ωB97X-D3(BJ) run on gaseous PdCl2(tmeda)⁻, doublet, anion of: dichloro(tetramethylethylenediamine)palladium finished: Hirshfeld charge on the Pd atom = 0.45 e, Hirshfeld charge on each Cl atom = -0.62 e, Hirshfeld charge on the tetramethylethylenediamine ligand = -0.22 e, Hirshfeld spin population on the Pd atom = 0.77, Hirshfeld spin population on each Cl atom = 0.06, Hirshfeld spin population on the tetramethylethylenediamine ligand = 0.11